Calculated properties

Within ωB97M-V//PBE0-D3(BJ), the gas-phase reaction GeH3(vinyl) → GeH2 + C2H4 (remark: not checked against measurements) is found to have a reaction enthalpy ΔH_r at T = 298 K of 129.8 kJ mol⁻¹, a ΔG_r at 298 K and 1 bar of 88 kJ mol⁻¹, a ΔG_r at 500 K and 1 bar of 60 kJ mol⁻¹ and a ΔG_r at 700 K and 1 bar of 33 kJ mol⁻¹. the gas-phase reaction Al(N(CH3)2)2(dmap) → Al(CH3N(CH2)CH2CH(CH3)O)(N(CH3)2) + HN(CH3)2 (dmap: 1-dimethylamino-2-propoxide) was studied in PBE0-D3(BJ) (remark: not checked against measurements), where its reaction enthalpy Δ_rH at T = 298 K equals 187.9 kJ mol⁻¹ and its ΔS at 298 K and 1 bar equals 178 J/(mol K). Within ωB97M-V//PBE0-D3(BJ), the gas-phase reaction InF3 + H2S → InF2(SH) + HF (remark: not checked against measurements) is found to have a reaction enthalpy ΔH_r at T = 298 K of -47.6 kJ mol⁻¹, a ΔG_r at 298 K and 1 bar of -48 kJ mol⁻¹, a ΔG_r at 500 K and 1 bar of -49 kJ mol⁻¹ and a ΔG_r at 700 K and 1 bar of -50 kJ mol⁻¹. gas-phase ligand exchange between AlF3 and Al(CH3)2Cl to form AlClF2 and Al(CH3)2F was studied in PW6B95-D3(BJ)//ωB97X-D3(BJ) (remark: not checked against measurements), where its enthalpy change of the reaction at 298 K equals -0.5 kJ mol⁻¹.